Simulation summary

formula  case  functional  remark  bond length I-In (to the surface) [Å]  height above the adsorbate-free surface's top heavy atom [Å]
InP(110) (clean surface)  I atom (bonded to In of the surface) of reacted SiH2I2 (split into H2ISi (on In and P) and I (on In)), coverage 0.68 per nm²  r2SCAN+rVV10  other products may be lower  2.72  2.1